We ran HSE06 on r2SCAN geometries on an O atom (bonded to 3 In; 1.59 Å from the defect) at interstitial H (charge -1; as a hydroxyl; nearest metals Ga at 2.5 Å, In at 2.6 Å, In at 2.8 Å, In at 2.8 Å and In at 3.1 Å) in InGaZnO₄ in a low-density amorphous state at 5.24 g/cm³ (remark: such values missed their lab check; a learned potential made the glass; metals trap two of the electrons, and in HSE06 such forms are almost never as stable as charge +1) and found that its quadrupole coupling C_Q of ¹⁷O is 1.99 MHz.